Calculations on Sr2MgH6 in P-3m1, #164 with r2SCAN yield a density of 3.15 g/cm³, an energy above competing phases of 5 meV/atom and a cohesive energy of 2.69 eV/atom.

With LAK, we obtain for KZn4P3 in R-3m a density of 3.97 g/cm³ and an energy above competing phases of -11 meV/atom.

Calculations on Fe2(NH3)2O3 in P-1 with r²SCAN+rVV10 yield a density of 2.54 g/cm³, an energy above competing phases of 85 meV/atom and a cohesive energy of 4.04 eV/atom.

With r2SCAN, we obtain for TmTiSbO6 in P312 a density of 6.58 g/cm³ and an energy above competing phases of 30 meV/atom.

With r2SCAN, we obtain for Fe2Ga2TiN5 in P1, #1 a density of 5.30 g/cm³, an energy above competing phases of 117 meV/atom and a cohesive energy of 4.95 eV/atom.

With r²SCAN+rVV10, we obtain for Y4As2Te3 in P-3m1, #164 a density of 5.52 g/cm³, an energy above competing phases of 102 meV/atom and a cohesive energy of 5.09 eV/atom.

Calculations on Ba2CoRhN2 in P-3m1, #164 with r²SCAN+rVV10 yield a density of 5.25 g/cm³, an energy above competing phases of 60 meV/atom and a cohesive energy of 4.68 eV/atom.

With r²SCAN+rVV10, we obtain for rubidium tetrachloroferrate(III) in I4_1/a, #88 a density of 2.62 g/cm³, an energy above competing phases of 8 meV/atom and a cohesive energy of 3.44 eV/atom.

Calculations on VCrB8 in P2/m, #10 with r2SCAN yield a density of 4.17 g/cm³, an energy above competing phases of 77 meV/atom, a cohesive energy of 6.06 eV/atom and a states at Fermi level of 0.21 per eV per atom.

Calculations on Y3FeNi8 in R-3m with r2SCAN yield a density of 7.63 g/cm³, a cohesive energy of 4.80 eV/atom and a states at Fermi level of 0.87 per eV per atom.

With r²SCAN+rVV10, we obtain for Ni2Te in R-3m, #166 a density of 7.79 g/cm³ and a states at Fermi level of 0.594 per eV per atom.

Calculations on BaMgZnAs2 in P4_2/mmc, #131 with r2SCAN yield a density of 5.15 g/cm³, an energy above competing phases of 16 meV/atom and a cohesive energy of 3.17 eV/atom.

With r²SCAN+rVV10, we obtain for CaZnAs2 in Imm2, #44 a density of 5.11 g/cm³, an energy above competing phases of 34 meV/atom and a cohesive energy of 3.31 eV/atom.

With PBE, we obtain for Ba2YInSe2S3 in Cmc2_1, #36 a density of 4.70 g/cm³, an energy above competing phases of 11 meV/atom and a cohesive energy of 4.47 eV/atom.

Calculations on Gd2Sc2OsCl4 in Cc, #9 with r2SCAN yield a density of 5.47 g/cm³, an energy above competing phases of 29 meV/atom and a cohesive energy of 4.96 eV/atom.

With r2SCAN, we obtain for dicalcium iron hexahydride in Fm-3m, #225 a density of 2.77 g/cm³, an energy above competing phases of -157 meV/atom and a cohesive energy of 3.14 eV/atom.